compound; symmetry; functional; remark; result
Mg4AgZn3; R-3m, no. 166; DFT-r2SCAN; -; "interband imaginary permittivity ε″ at 0.5 eV 45; interband imaginary permittivity ε″ at 0.75 eV 35; interband imaginary permittivity ε″ at 1 eV 47; interband imaginary permittivity ε″ at 1.25 eV 74; interband imaginary permittivity ε″ at 1.5 eV 33; interband imaginary permittivity ε″ at 2 eV 10"
C15H24CrN3; R3; r2SCAN+rVV10; -; B_0 12 GPa
Zr3NiAl3Si2; P-62m, no. 189; DFT-r2SCAN; -; "4d orbital population per Zr atom (occupied states) 3.2; Zr 4d-band center vs. E_F (occupied states) -2.43 eV; 3d orbital population per Ni atom (occupied states) 8.9; Ni 3d-band center vs. E_F (occupied states) -2.47 eV; 3p orbital population per Al atom (occupied states) 2.3; Al 3p-band center vs. E_F (occupied states) -3.83 eV"
Ba5Bi2O9(O2); C2, no. 5; DFT-r2SCAN; -; E(VB) − E(VB−1) 0.00 eV
Rb3K2TlI6; C2/m, no. 12; r2SCAN+rVV10; -; "6p orbital population per Tl atom (occupied states) 0.9; 5p orbital population per I atom (occupied states) 5.7; DOS-weighted average of E − E_VBM over occupied I 5p states -0.94 eV"
Cs2TcH9; P-62m, no. 189; DFT-r2SCAN; -; calculated band gap E_g 5.05 eV
FeAl2F9; P-3m1, no. 164; r2SCAN+U; -; "C11 215 GPa; C12 69.1 GPa; C13 99.3 GPa; C33 189 GPa; C44 103 GPa; C14 -42.2 GPa"
NaDyIn2Cl6; R3, no. 146; DFT-HSE06; 4f levels left out; calculated band gap E_g 4.45 eV
Ca4IrO6; R-3c, no. 167; DFT-r2SCAN; -; mean local plus induced spin moment per Ir atom 1 Bohr magnetons
PdPtAl; Pnma, no. 62; DFT-r2SCAN; -; "450 nm reflectance 52 %; 550 nm reflectance 59 %; 633 nm reflectance 59 %; 650 nm reflectance 59 %"
C16H8S3; Pmn2_1, no. 31; r2SCAN+rVV10; -; "2p orbital population per C atom (occupied states) 3.1; 1s orbital population per H atom (occupied states) 0.7; DOS-weighted average of E − E_VBM over occupied H 1s states -6.90 eV; 3p orbital population per S atom (occupied states) 4.0; DOS-weighted average of E − E_VBM over occupied S 3p states -4.14 eV"
Hf4IrBi2; I4/mcm, no. 140; DFT-r2SCAN; -; "6p orbital population per Bi atom (occupied states) 3.6; Bi 6p-band center vs. E_F (occupied states) -3.18 eV"